First-principles data

CoWNb (space group Fddd)
functional: r2SCAN
Drude plasma energy ħΩ_p: 2.68 eV
rms electron group velocity at E_F: 1.95 ×10⁵ m/s
resistivity–mean free path product (ρλ): 14.7 ×10⁻¹⁶ Ω m²
lowest free-carrier plasma energy: 2.09 eV
max. plasma freq.: 3.16 eV
ρλ product along the best axis: 11.2 ×10⁻¹⁶ Ω m²